At the LAK on r2SCAN geometries level, a Ga atom (bonded to 5 O at 1.87 to 2.13 Å) in InGaZnO4 quenched into the amorphous state at 3 K ps⁻¹ (defect-free, quenched sample 8) (remark: such values missed their lab check; a learned potential made the glass) shows a ⁷¹Ga quadrupolar coupling constant C_Q of 12.7 MHz.